We ran r²SCAN-D4//ωB97X-D3(BJ) on the H⁻ + V channel in DEA to gaseous VH (remark: not checked against measurements; a ground state's spin is unsure) and found that its thermochemical onset at 0 K is 2.38 eV.

We ran PBE0-D3(BJ)//ωB97X-D3(BJ) on the electron-induced heterolysis Te(OH)$_2$ → Te(OH)⁺ + OH⁻ in the gas phase (remark: not checked against measurements) and found that its thermochemical onset at 0 K is 9.77 eV.

When the gas-phase dissociative ionization e⁻ + pyridazine → C4H3N2 (SMILES [c]1ccnnc1) + H⁺ + 2 e⁻ is calculated with B2GP-PLYP-D3(BJ)//ωB97X-D3(BJ) (remark: this method's mean absolute error is over its lab check's limit), the thermochemical onset at 0 K is 18.35 eV.

When the gas-phase dissociative ionization e⁻ + guan → (CH3)2NC(N)NCH(CH3)2⁺ (rearranged) + iPr + 2 e⁻ (parent molecule: the neutral radical of the N,N'-diisopropyl-2-dimethylamidoguanidinato ligand) is calculated with B2GP-PLYP-D3(BJ)//ωB97X-D3(BJ) (remark: not checked against measurements), the thermochemical onset at 0 K is 7.93 eV.

We ran PBE0-D3(BJ)//ωB97X-D3(BJ) on the gas-phase dissociative ionization e⁻ + ZnMeEt → ZnEt⁺ + CH3 + 2 e⁻ (remark: not checked against measurements) and found that its thermochemical onset at 0 K is 9.96 eV.

When the gas-phase dissociative electron attachment e⁻ + SiMe2(OSiMe3)2 → CH3Si(O)(CH3)OSi(CH3)3 + SiMe3⁻ (parent molecule: octamethyltrisiloxane) is calculated with r²SCAN-D4//ωB97X-D3(BJ) (remark: not checked against measurements), the thermochemical onset at 0 K is 4.89 eV.

We ran PBE0-D3(BJ)//ωB97X-D3(BJ) on GeH$_2$Cl⁻ formation by electron attachment to gas-phase GeH$_2$Cl$_2$ with loss of a neutral chlorine atom (remark: not checked against measurements) and found that its thermochemical onset at 0 K is 1.80 eV.

We ran CCSD(T)//ωB97X-D3(BJ) on the gas-phase dissociative electron attachment e⁻ + BMeCl → BCl⁻ + CH3 (remark: not checked against measurements) and found that its thermochemical onset at 0 K is 2.73 eV.

When Ir(CO)⁻ formation by electron attachment to gas-phase IrF(CO) with loss of a neutral fluorine atom is calculated with B2GP-PLYP-D3(BJ)//ωB97X-D3(BJ) (remark: not checked against measurements; includes a large, rough spin-orbit shift), the thermochemical onset at 0 K is 2.54 eV.

We ran PBE0-D3(BJ)//ωB97X-D3(BJ) on the gas-phase dissociative electron attachment e⁻ + ZnEt(tBu) → ZnEt + tBu⁻ (remark: not checked against measurements) and found that its thermochemical onset at 0 K is 2.54 eV.

We ran ωB97M-V//ωB97X-D3(BJ) on NH$_2$⁻ formation from InH$_2$(NH$_2$) by gas-phase DEA with loss of neutral InH$_2$ (remark: not checked against measurements) and found that its thermochemical onset at 0 K is 2.63 eV.

When dissociative ionization of gaseous V(SH)$_3$ by electron impact to give V(SH)$_2$ + SH⁺ + 2 e⁻ is calculated with CCSD(T)//ωB97X-D3(BJ) (remark: not checked against measurements; some of this molecule's thresholds have a large triples correction), the thermochemical onset at 0 K is 13.32 eV.

When the gas-phase dissociative electron attachment e⁻ + Ga(allyl)2 → Ga(allyl)⁻ (rearranged) + allyl is calculated with PBE0-D3(BJ)//ωB97X-D3(BJ) (remark: not checked against measurements), the thermochemical onset at 0 K is 0.52 eV.

When the gas-phase dissociative ionization e⁻ + SiEtCl3 → SiCl3⁺ + C2H5 + 2 e⁻ is calculated with PBE0-D3(BJ)//ωB97X-D3(BJ) (remark: not checked against measurements), the thermochemical onset at 0 K is 11.65 eV.

When the gas-phase dissociative electron attachment e⁻ + tBuCOOH → (CH3)2CC(O)OH + CH3⁻ (parent molecule: pivalic acid) is calculated with CCSD(T)//ωB97X-D3(BJ) (remark: not checked against measurements), the thermochemical onset at 0 K is 3.33 eV.

We ran PBE0-D3(BJ)//ωB97X-D3(BJ) on dissociative electron capture by gaseous SbBr$_2$ to give SbBr + Br⁻ (remark: not checked against measurements) and found that its thermochemical onset at 0 K is -0.54 eV.